Q: What does HSE06 give for Co<sub>3</sub>MnF<sub>12</sub> in C2/c?
A: The maximum local magnetic moment is 3.14 μ_B, the magnetization is 0.00 T and the E(lowest non-FM order) − E(FM) is -51 meV per magnetic atom.

Task: estimate the r2SCAN result for ZnGa<sub>2</sub>S<sub>4</sub>(211) surface in Fd-3m.
Answer: surface energy 0.37 J m⁻²

Q: What does r2SCAN give for ScMo(BO<sub>3</sub>)<sub>2</sub> in R-3?
A: The formation energy per atom is -2.72 eV/atom.

Q: What does r2SCAN+U+rVV10 give for Bi<sub>2</sub>CuCoO<sub>6</sub> in P1?
A: The calculated E<sub>gap</sub> is 0.98 eV.

Q: What does AFQMC on cohesion (with the RPA's size correction) give for Mg<sub>2</sub>ZnO<sub>3</sub> in P-3m1?
A: The atomisation energy per atom calculated with AFQMC is 4.66 eV/atom and the relative correlation contribution to the cohesive energy is 33 %.

Task: estimate the r2SCAN+rVV10 result for LaTeSO6 in C2/m.
Answer: calculated E<sub>gap</sub> 1.68 eV

Task: estimate the r2SCAN result for ABW-type CsFeSiO<sub>4</sub>.
Answer: atomic volume 17.3 Å³ per atom

Task: estimate the r2SCAN result for SnGeC in Cmmm.
Answer: atomic volume 22.9 Å³ per atom